DFT results

| formula | space group | system | functional | volume [Å³ per atom] |
|---|---|---|---|---|
| Cu2ZnGeTeS3 | Cm | - | r2SCAN+rVV10 | 20.2 |
| RhTc2O6 | P42/mnm | no spin | r2SCAN | 10.7 |
| Sc6Zr3Ti7N16 | R-3m | without spin polarization | r2SCAN | 10.6 |
| Cu2SnSeS2 | Cmc21 | - | r2SCAN | 21.0 |
| Fe5AlSi4 | P4/mmm | - | r2SCAN | 10.4 |
| SrMgSn2O6 | R3 | - | r2SCAN+rVV10 | 12.3 |
| Ta2Ru2SnTe | I-42d | - | r2SCAN | 19.5 |
| Ti24O47(O2) | Amm2 | - | r2SCAN | 10.3 |
| Bi2Sb2Te7 | R-3m | - | r2SCAN+D4 | 33.7 |
| Rb3GdLu2O6 | P63/mcm | - | r2SCAN | 16.7 |
| NaSi6N4 | Cc | - | r2SCAN | 13.6 |
| CaGa4(OH)2S4 | P-3m1 | - | HSE06+D3 | 17.2 |
| Rb2ClF·2H2O | Pmm2 | - | r2SCAN | 17.5 |
| GdCu8Cd3GaGe3Te4Se12 | Cm | - | r2SCAN+rVV10 | 24.1 |
| AuCrTe4 | P21/c | - | r2SCAN | 26.4 |
| TlScInO2 | R-3m | - | r2SCAN | 17.9 |